Relaxed structures from a DFT study of In on B's site at the As core of the 90° Shockley partial in BAs (F-43m)

They can include metastable forms and reference structures, such as a clean host or a free molecule. Learned potentials proposed many of the starting structures, and made any amorphous part.

The defect in the dipole's cell (As288B287In), relaxed in r2SCAN:
576
Lattice="16.5858 -16.6472 0.0114 18.557 16.6472 -0.0169 0 0 13.5337" pbc="T T T"
As 17.34 -14.203 0.024
B 19.249 -13.494 0.023
As 13.304 -11.437 0.019
As 19.159 -11.423 0.016
B 15.251 -10.732 0.019
B 21.075 -10.703 0.01
As 9.286 -8.669 0.016
As 15.211 -8.652 0.014
As 21.043 -8.651 0.008
B 17.167 -7.964 0.013
As 17.181 -5.889 0.012
As 22.987 -5.921 0.003
B 24.933 -5.267 0.02
B 7.256 -5.159 0.012
B 13.265 -5.172 0.008
B 19.144 -5.204 0.008
As 24.964 -3.219 0.032
As 30.653 -3.238 0.003
As 7.19 -3.07 0.003
As 13.339 -3.087 0.009
As 19.22 -3.132 0.008
B 21.192 -2.454 0
B 3.215 -2.424 0.025
B 15.351 -2.416 0.01
As 15.563 -0.343 0.024
B 17.544 0.348 0.007
B 0.992 0.356 0.034
As 17.761 2.421 0.019
As 30.079 2.381 0.045
As 6.493 2.489 0.005
As 12.057 2.553 0.023
B 19.735 3.117 0.024
B 31.993 3.133 0.03
B 13.993 3.175 0.009
As 25.861 5.141 0.008
As 14.073 5.224 0.008
As 19.878 5.193 0.008
B 16.015 5.901 0.006
B 21.867 5.877 0.006
B 27.851 5.854 0.006
As 10.252 7.974 -0.007
As 16.052 7.96 0.006
As 21.901 7.968 0.007
B 12.192 8.632 0.014
B 17.992 8.659 0.003
B 23.862 8.693 0.026
As 12.186 10.669 0.032
As 17.977 10.73 0.002
As 23.851 10.776 0.013
B 14.109 11.364 0
B 19.913 11.434 0.002
As 19.84 13.51 0.002
B 15.95 14.173 -0.002
B 26.91 -2.615 0.125
As 2.992 -0.335 0.065
B 6.743 0.396 0.076
B 25.856 3.006 0.086
B 11.599 0.57 0.297
As 27.229 -0.639 0.452
B 9.948 0.566 0.991
As 9.323 2.54 1.524
B 10.281 -5.12 1.648
As 10.303 -3.003 1.589
As 29.507 -0.569 1.56
B 7.365 5.966 1.642
As 14.444 -14.212 1.722
B 16.36 -13.497 1.721
As 16.249 -11.425 1.709
As 22.044 -11.397 1.692
B 12.268 -10.779 1.707
B 18.182 -10.728 1.707
As 12.242 -8.667 1.699
As 18.143 -8.658 1.703
As 23.934 -8.652 1.678
B 8.292 -7.957 1.708
B 14.217 -7.966 1.706
B 20.083 -7.962 1.7
B 25.876 -8.008 1.695
As 25.875 -5.982 1.706
As 14.231 -5.873 1.706
As 20.097 -5.9 1.7
As 8.29 -5.832 1.696
B 16.214 -5.194 1.704
B 22.046 -5.222 1.696
As 22.11 -3.156 1.697
As 4.241 -3.092 1.721
As 16.292 -3.115 1.707
B 29.711 -2.597 1.704
B 24.063 -2.497 1.714
B 6.199 -2.359 1.73
B 12.384 -2.353 1.682
B 18.281 -2.429 1.699
As 18.473 -0.356 1.691
As 24.234 -0.414 1.677
B 20.474 0.339 1.666
B 33.246 0.346 1.691
B 14.686 0.364 1.726
As 14.884 2.439 1.706
As 20.729 2.409 1.688
As 3.648 2.457 1.707
B 28.897 2.987 1.709
B 16.841 3.125 1.707
B 22.774 3.074 1.686
B 5.522 3.196 1.687
B 11.172 3.305 1.683
As 28.839 5.123 1.695
As 16.957 5.196 1.699
As 22.857 5.166 1.691
As 11.202 5.307 1.692
B 24.861 5.836 1.71
B 13.139 5.931 1.697
B 18.92 5.893 1.698
As 13.16 7.966 1.704
As 18.961 7.968 1.697
As 24.876 7.964 1.7
B 15.09 8.652 1.698
B 20.92 8.665 1.697
As 15.076 10.705 1.7
As 20.908 10.75 1.696
B 16.995 11.416 1.694
B 22.859 11.472 1.701
As 16.925 13.483 1.69
B 18.834 14.2 1.693
As 18.627 16.291 1.702
B 27.81 -5.339 1.76
As 27.809 -3.318 1.809
As 12.722 -0.283 1.768
B 3.967 0.379 1.769
As 26.737 2.31 1.811
As 6.035 -0.262 1.868
B 26.193 0.274 1.941
As 9.841 -0.236 3.026
B 8.349 3.277 3.248
B 9.403 -2.296 3.289
As 32.289 -0.385 3.349
B 23.3 0.301 3.341
B 30.248 0.307 3.323
As 8.331 5.298 3.312
As 17.354 -14.201 3.407
B 19.257 -13.488 3.408
As 13.293 -11.447 3.397
As 19.16 -11.423 3.398
B 15.247 -10.74 3.397
B 21.078 -10.72 3.391
As 9.281 -8.678 3.396
As 15.209 -8.659 3.395
As 21.042 -8.665 3.389
B 11.253 -7.95 3.385
B 17.166 -7.968 3.394
B 22.972 -7.984 3.376
As 17.182 -5.893 3.393
As 22.974 -5.946 3.385
As 11.258 -5.831 3.368
B 24.915 -5.323 3.39
B 13.253 -5.158 3.397
B 19.144 -5.204 3.39
B 7.308 -5.104 3.397
As 24.928 -3.305 3.396
As 30.649 -3.218 3.414
As 13.307 -3.063 3.406
As 19.221 -3.133 3.388
As 7.297 -2.968 3.392
B 3.196 -2.424 3.401
B 15.337 -2.409 3.403
B 21.185 -2.448 3.384
As 21.345 -0.373 3.369
As 2.975 -0.335 3.417
As 15.547 -0.336 3.439
B 1.003 0.359 3.394
B 11.782 0.396 3.441
B 17.556 0.35 3.407
As 17.785 2.422 3.391
As 23.708 2.361 3.411
As 29.986 2.384 3.379
As 12.016 2.481 3.371
As 6.47 2.559 3.394
B 13.961 3.141 3.39
B 19.781 3.114 3.383
B 31.947 3.119 3.379
As 25.845 5.13 3.429
As 14.058 5.206 3.388
As 19.89 5.194 3.384
B 27.844 5.841 3.393
B 16.006 5.89 3.388
B 21.878 5.878 3.384
B 10.25 5.966 3.376
As 10.253 7.989 3.388
As 16.045 7.952 3.388
As 21.913 7.973 3.384
B 12.198 8.626 3.402
B 17.986 8.655 3.387
B 23.888 8.679 3.387
As 12.195 10.653 3.423
As 17.972 10.726 3.386
As 23.885 10.793 3.382
B 14.106 11.375 3.399
B 19.907 11.429 3.385
As 19.831 13.504 3.382
B 15.944 14.177 3.38
B 26.828 -2.607 3.507
B 25.813 3.007 3.477
B 6.924 0.565 3.694
As 26.512 -0.604 3.81
B 8.567 0.559 4.401
As 24.222 -0.571 4.927
As 9.185 2.522 4.926
As 10.29 -3.003 5.038
B 7.373 5.954 5.029
As 14.422 -14.215 5.085
B 16.347 -13.504 5.091
As 16.243 -11.43 5.091
As 22.041 -11.389 5.091
B 12.29 -10.746 5.086
B 18.178 -10.733 5.09
As 12.257 -8.651 5.077
As 18.138 -8.664 5.086
As 23.938 -8.655 5.064
B 8.289 -7.961 5.088
B 14.226 -7.958 5.084
B 20.078 -7.973 5.081
B 25.874 -7.991 5.087
As 25.875 -5.963 5.095
As 14.239 -5.871 5.082
As 20.088 -5.913 5.082
As 8.29 -5.838 5.083
B 27.814 -5.321 5.119
B 16.22 -5.194 5.084
B 22.032 -5.245 5.076
B 10.275 -5.122 5.064
As 22.08 -3.196 5.076
As 4.222 -3.112 5.082
As 16.302 -3.118 5.085
B 24.021 -2.584 5.073
B 29.663 -2.512 5.089
B 6.157 -2.363 5.081
B 18.29 -2.428 5.081
B 12.335 -2.347 5.118
As 18.486 -0.355 5.089
As 29.482 -0.415 5.058
B 20.466 0.344 5.068
B 33.23 0.346 5.051
B 3.848 0.376 5.121
B 14.568 0.37 5.142
As 26.986 2.349 5.121
As 14.869 2.438 5.086
As 20.717 2.415 5.08
As 3.645 2.463 5.09
B 16.837 3.12 5.074
B 22.742 3.095 5.082
B 28.967 3.087 5.09
B 5.527 3.216 5.092
B 11.122 3.176 5.059
As 11.173 5.234 5.063
As 16.955 5.194 5.078
As 22.847 5.181 5.082
As 28.886 5.177 5.079
B 13.118 5.897 5.082
B 18.92 5.888 5.074
B 24.846 5.864 5.097
As 13.147 7.944 5.09
As 18.961 7.964 5.075
As 24.87 7.975 5.082
B 15.084 8.634 5.08
B 20.919 8.658 5.075
As 15.076 10.688 5.081
As 20.904 10.742 5.073
B 16.993 11.415 5.077
B 22.852 11.458 5.069
As 16.927 13.487 5.073
B 18.839 14.201 5.074
As 18.637 16.292 5.063
As 27.804 -3.296 5.153
As 5.799 -0.282 5.173
As 12.49 -0.259 5.239
B 27.525 0.299 5.319
As 8.675 -0.263 6.404
As 11.273 -5.85 6.748
B 9.135 -2.323 6.663
As 21.419 -0.385 6.727
B 23.474 0.297 6.698
B 30.42 0.303 6.719
As 23.745 2.365 6.744
B 25.844 3.011 6.738
B 8.347 3.257 6.66
As 8.323 5.283 6.716
As 17.339 -14.203 6.79
B 19.249 -13.493 6.79
As 13.301 -11.436 6.78
As 19.159 -11.423 6.783
B 15.25 -10.733 6.783
B 21.074 -10.704 6.777
As 9.286 -8.669 6.78
As 15.21 -8.652 6.779
As 21.043 -8.652 6.774
B 11.261 -7.957 6.766
B 17.167 -7.964 6.778
B 22.979 -7.968 6.759
As 17.181 -5.89 6.778
As 22.987 -5.922 6.769
B 24.932 -5.269 6.785
B 7.256 -5.159 6.772
B 13.265 -5.173 6.773
B 19.144 -5.205 6.774
As 24.965 -3.221 6.794
As 30.645 -3.228 6.765
As 7.19 -3.07 6.767
As 13.339 -3.087 6.774
As 19.221 -3.132 6.774
B 21.193 -2.454 6.765
B 3.215 -2.424 6.79
B 15.351 -2.416 6.773
As 32.361 -0.379 6.751
As 2.991 -0.335 6.832
As 15.562 -0.343 6.785
B 17.542 0.348 6.764
B 0.991 0.356 6.801
B 6.743 0.396 6.844
As 17.761 2.421 6.763
As 30.055 2.382 6.761
As 6.494 2.49 6.773
As 12.057 2.553 6.789
B 19.735 3.118 6.75
B 31.976 3.134 6.762
B 13.992 3.176 6.774
As 25.855 5.143 6.777
As 14.073 5.224 6.775
As 19.877 5.194 6.767
B 10.249 5.945 6.752
B 16.015 5.901 6.771
B 21.866 5.878 6.772
B 27.847 5.854 6.766
As 10.252 7.975 6.76
As 16.052 7.96 6.773
As 21.901 7.969 6.769
B 12.191 8.633 6.783
B 17.992 8.659 6.769
B 23.863 8.691 6.759
As 12.184 10.671 6.8
As 17.977 10.73 6.768
As 23.852 10.775 6.759
B 14.106 11.37 6.764
B 19.913 11.434 6.767
As 19.839 13.511 6.768
B 15.944 14.177 6.762
B 26.914 -2.621 6.863
B 11.6 0.571 7.063
As 27.211 -0.641 7.153
B 9.948 0.566 7.758
As 29.487 -0.559 8.312
As 26.927 2.221 8.298
As 9.325 2.541 8.292
As 23.934 -8.651 8.445
B 10.285 -5.113 8.413
As 10.304 -2.999 8.354
B 12.386 -2.35 8.448
As 24.233 -0.414 8.448
B 20.454 0.33 8.424
As 20.672 2.409 8.423
B 28.954 2.985 8.431
B 22.679 3.068 8.417
B 24.843 5.915 8.446
B 7.365 5.967 8.409
As 24.861 8.009 8.438
As 14.424 -14.213 8.475
B 16.346 -13.499 8.481
As 16.244 -11.427 8.475
As 22.044 -11.397 8.459
B 12.268 -10.774 8.471
B 18.179 -10.73 8.473
As 12.246 -8.66 8.464
As 18.141 -8.66 8.469
B 14.219 -7.964 8.471
B 20.082 -7.964 8.467
B 25.876 -8.006 8.463
B 8.295 -7.943 8.469
As 25.875 -5.978 8.473
As 14.232 -5.871 8.471
As 20.095 -5.902 8.466
As 8.293 -5.822 8.459
B 27.806 -5.326 8.526
B 16.213 -5.195 8.47
B 22.046 -5.224 8.462
As 22.108 -3.16 8.463
As 4.243 -3.095 8.483
As 16.289 -3.116 8.472
B 29.705 -2.585 8.466
B 24.066 -2.499 8.479
B 6.199 -2.36 8.495
B 18.275 -2.433 8.464
As 18.459 -0.36 8.451
As 12.724 -0.281 8.533
B 33.235 0.346 8.453
B 3.967 0.379 8.536
B 14.688 0.364 8.49
As 14.888 2.439 8.468
As 3.646 2.457 8.474
B 16.847 3.124 8.464
B 5.521 3.196 8.454
B 11.174 3.305 8.451
As 28.842 5.133 8.456
As 16.958 5.195 8.463
As 22.847 5.172 8.462
As 11.203 5.308 8.459
B 13.14 5.933 8.465
B 18.919 5.891 8.461
As 13.159 7.968 8.473
As 18.962 7.967 8.461
B 15.09 8.653 8.464
B 20.92 8.667 8.46
As 15.075 10.707 8.465
As 20.909 10.75 8.46
B 16.994 11.417 8.46
B 22.861 11.467 8.46
As 16.922 13.484 8.455
B 18.831 14.2 8.458
As 18.621 16.291 8.465
As 27.802 -3.3 8.57
As 6.034 -0.263 8.634
B 26.22 0.253 8.673
As 9.843 -0.235 9.793
B 8.349 3.278 10.014
B 22.972 -7.982 10.143
As 11.27 -5.811 10.134
B 21.156 -2.479 10.15
B 9.405 -2.294 10.056
As 21.288 -0.424 10.131
As 32.285 -0.387 10.113
B 23.211 0.218 10.1
B 30.24 0.299 10.093
As 29.989 2.376 10.148
As 12.02 2.481 10.138
B 19.762 3.115 10.149
B 31.943 3.115 10.145
As 8.331 5.299 10.079
B 21.867 5.885 10.15
B 10.25 5.968 10.143
As 23.883 10.8 10.15
As 19.83 13.504 10.148
B 15.943 14.177 10.146
As 17.343 -14.202 10.171
B 19.25 -13.489 10.173
As 13.289 -11.448 10.163
As 19.157 -11.424 10.165
B 15.243 -10.743 10.164
B 21.076 -10.72 10.158
As 15.207 -8.661 10.162
As 21.041 -8.665 10.156
As 9.316 -8.626 10.163
B 17.163 -7.972 10.161
B 11.274 -7.916 10.152
As 17.177 -5.899 10.16
As 22.974 -5.944 10.153
B 24.916 -5.317 10.158
B 19.135 -5.215 10.157
B 7.309 -5.101 10.164
B 13.261 -5.147 10.164
As 24.931 -3.298 10.166
As 19.204 -3.151 10.155
As 30.647 -3.217 10.176
As 13.312 -3.056 10.173
As 7.297 -2.966 10.158
B 3.197 -2.428 10.167
B 15.339 -2.406 10.17
As 2.973 -0.337 10.182
As 15.546 -0.335 10.205
B 17.552 0.349 10.174
B 0.998 0.358 10.159
B 11.785 0.396 10.208
As 23.374 2.248 10.16
As 17.776 2.422 10.157
As 6.471 2.559 10.161
B 13.968 3.14 10.157
As 14.06 5.205 10.155
As 19.883 5.195 10.151
As 25.855 5.436 10.184
B 16.008 5.888 10.155
B 27.884 5.921 10.158
As 10.252 7.991 10.155
As 16.046 7.952 10.154
As 21.91 7.978 10.15
B 12.196 8.633 10.169
B 17.988 8.654 10.153
B 23.884 8.693 10.155
As 12.191 10.664 10.19
As 17.973 10.725 10.151
B 14.105 11.377 10.163
B 19.908 11.429 10.151
B 26.826 -2.587 10.279
In 25.749 2.967 10.319
B 6.924 0.565 10.46
As 26.523 -0.575 10.598
B 8.568 0.559 11.168
As 24.208 -0.566 11.691
As 9.187 2.522 11.693
As 23.938 -8.653 11.831
As 12.261 -8.645 11.845
B 20.077 -7.974 11.849
As 14.24 -5.869 11.85
As 20.086 -5.915 11.849
B 22.031 -5.246 11.844
B 10.279 -5.114 11.833
As 22.076 -3.198 11.844
As 10.292 -2.998 11.807
B 24.021 -2.581 11.842
B 6.158 -2.364 11.849
B 18.284 -2.433 11.85
As 29.514 -0.443 11.842
B 20.448 0.335 11.84
B 33.229 0.344 11.818
B 11.124 3.176 11.825
As 11.174 5.234 11.829
As 16.956 5.194 11.847
As 22.838 5.185 11.842
B 13.119 5.897 11.847
B 18.92 5.887 11.845
B 7.373 5.954 11.796
As 18.962 7.963 11.845
B 15.085 8.634 11.846
B 20.919 8.66 11.845
As 15.076 10.688 11.846
As 20.904 10.742 11.842
B 16.994 11.414 11.843
B 22.853 11.454 11.843
As 16.928 13.486 11.839
B 18.84 14.2 11.84
As 18.636 16.292 11.829
As 14.413 -14.218 11.86
B 16.341 -13.506 11.861
As 16.24 -11.431 11.858
As 22.041 -11.388 11.857
B 12.293 -10.744 11.856
B 18.176 -10.735 11.857
As 18.136 -8.665 11.854
B 14.228 -7.956 11.853
B 25.875 -7.989 11.854
B 8.293 -7.946 11.861
As 25.875 -5.959 11.863
As 8.292 -5.829 11.854
B 27.811 -5.309 11.891
B 16.219 -5.195 11.852
As 27.803 -3.278 11.931
As 4.222 -3.114 11.852
As 16.299 -3.119 11.853
B 29.676 -2.526 11.863
B 12.337 -2.344 11.887
As 18.474 -0.358 11.86
As 5.799 -0.283 11.939
B 3.847 0.375 11.887
B 14.571 0.371 11.911
As 14.873 2.438 11.858
As 20.659 2.416 11.877
As 3.642 2.463 11.855
B 16.843 3.119 11.85
B 22.649 3.087 11.875
B 29.051 3.088 11.91
B 5.525 3.215 11.857
As 28.89 5.184 11.853
B 24.831 5.941 11.891
As 13.148 7.945 11.855
As 24.854 8.022 11.88
As 12.492 -0.257 12.008
B 27.586 0.224 12.166
As 27.203 2.233 12.183
As 8.674 -0.263 13.171
B 9.135 -2.323 13.431
B 8.346 3.257 13.426
B 11.261 -7.957 13.535
B 22.979 -7.967 13.526
As 11.273 -5.85 13.517
As 21.417 -0.384 13.494
As 32.374 -0.383 13.525
B 23.469 0.299 13.464
B 30.436 0.296 13.5
As 23.742 2.364 13.501
As 8.323 5.283 13.482
B 10.249 5.945 13.518
